First-principles data

compound  symmetry  case  functional  remark  result
Y2C3N6  C2/m  -  PBEsol  doubtful  hole mass (harmonic mean over directions) 1.456 m_e
NbGaSr$_{2}$O$_{6}$  Fm$\bar{3}$m, cubic  -  HSE06  -  hole mass (harmonic mean over directions) 1.172 m_e
ordered RbSr$_{0.5}$Ca$_{0.5}$As$_{0.5}$P$_{0.5}$  Pm, monoclinic  (2+2) SL  r²SCAN  -  hole mass (harmonic mean over directions) 1.118 m_e; shear modulus (Hill average) 10.08 GPa; Young's modulus (Hill average) 26.25 GPa; Poisson's ratio (Hill average) 0.302; longitudinal speed of sound in a polycrystal 3.394 km/s; transverse speed of sound in a polycrystal 1.809 km/s
ordered CaMg$_{2}$Se$_{1.5}$S$_{1.5}$  P2/m, monoclinic  (1+1) SL  SCAN  -  hole mass (harmonic mean over directions) 0.484 m_e